{"compound": "MgZnSe2", "space_group": "P-4m2", "system": "Ni on Mg's site, an ordered alloy", "method": "r2SCAN+rVV10 with HSE06 band edges", "remark": "this method missed its lab check on levels", "0–0 transition energy for hole capture starting from charge state -1 [eV]": 2.28, "reorganisation energy λ for hole capture by a centre of charge -1 [eV]": 0.23, "average phonon energy for hole capture in charge state -1 [meV]": 25, "lower-bound Huang-Rhys factor for capture of a hole by the defect with charge -1": 9.3, "classical hole capture barrier (q = -1) [eV]": 4.47, "spectral width of the emission at room temperature (h⁺ capture, initial q = -1) [eV]": 0.27}
{"compound": "zinc-blende CdTe", "space_group": "F-43m", "system": "Bi on Te's site", "method": "HSE06", "remark": "not checked against measurements", "zero-phonon line energy E_ZPL for capture of an electron by the defect with charge 0 [eV]": 0.98, "relaxation energy for electron capture in charge state 0 [eV]": 0.32, "⟨ħω⟩ (e⁻ capture, initial q = 0) [meV]": 15, "lower bound on the HR factor for electron capture at charge 0": 21.6, "classical ΔEb for nonradiative electron capture at charge 0 [eV]": 0.33, "vertical emission energy for radiative electron capture by the 0 state [eV]": 0.66}
{"compound": "cubic MgZn3Se4", "space_group": "P-43m, No. 215", "system": "interstitial Ti atom, an ordered alloy", "method": "HSE06", "remark": "a lower state may be missing; this method missed its lab check on levels", "0–0 transition energy for hole capture starting from charge state +1 [eV]": 1.76, "reorganisation energy λ for hole capture by a centre of charge +1 [eV]": 0.26, "average phonon energy for hole capture in charge state +1 [meV]": 28, "lower-bound Huang-Rhys factor for capture of a hole by the defect with charge +1": 9.4, "classical hole capture barrier (q = +1) [eV]": 2.13, "peak photon energy emitted if hole capture by the +1 charge state is radiative [eV]": 1.50}
{"compound": "alpha-molybdenum trioxide", "space_group": "Pnma, No. 62", "system": "Br dopant on an O site, on the 4c site with 1 Mo neighbours at a mean 1.67 Å", "method": "r2SCAN+rVV10 with HSE06 band edges + a polaron self-interaction correction", "remark": "a lower state may be missing; this method missed its lab check on levels", "0–0 transition energy for hole capture starting from charge state 0 [eV]": 2.20, "reorganisation energy λ for hole capture by a centre of charge 0 [eV]": 0.56, "average phonon energy for hole capture in charge state 0 [meV]": 81, "lower-bound Huang-Rhys factor for capture of a hole by the defect with charge 0": 6.9, "classical hole capture barrier (q = 0) [eV]": 1.21, "spectral width of the emission at room temperature (h⁺ capture, initial q = 0) [eV]": 0.52}
{"compound": "rhombohedral YOF", "space_group": "R-3m", "system": "interstitial Ni", "method": "DD-RSH-CAM", "remark": "a lower state may be missing; this method missed its lab check on levels", "0–0 transition energy for hole capture starting from charge state +1 [eV]": 4.77, "reorganisation energy λ for hole capture by a centre of charge +1 [eV]": 1.29, "peak photon energy emitted if hole capture by the +1 charge state is radiative [eV]": 3.48, "spectral width of the emission at room temperature (h⁺ capture, initial q = +1) [eV]": 0.72}
{"compound": "cubic InAl3P4", "space_group": "P-43m, No. 215", "system": "Au dopant on an Al site, an ordered alloy", "method": "DD-RSH-CAM", "0–0 transition energy for hole capture starting from charge state -2 [eV]": 1.49, "reorganisation energy λ for hole capture by a centre of charge -2 [eV]": 0.19, "average phonon energy for hole capture in charge state -2 [meV]": 33, "lower-bound Huang-Rhys factor for capture of a hole by the defect with charge -2": 5.7, "classical hole capture barrier (q = -2) [eV]": 2.28, "peak photon energy emitted if hole capture by the -2 charge state is radiative [eV]": 1.30}
{"compound": "magnesium aluminate spinel", "space_group": "Fd-3m, No. 227", "system": "interstitial Fe atom", "method": "r2SCAN with HSE06 band edges", "remark": "a lower state may be missing", "0–0 transition energy for hole capture starting from charge state +1 [eV]": 4.77, "reorganisation energy λ for hole capture by a centre of charge +1 [eV]": 1.19, "average phonon energy for hole capture in charge state +1 [meV]": 87, "lower-bound Huang-Rhys factor for capture of a hole by the defect with charge +1": 13.7, "classical hole capture barrier (q = +1) [eV]": 2.69, "spectral width of the emission at room temperature (h⁺ capture, initial q = +1) [eV]": 0.78}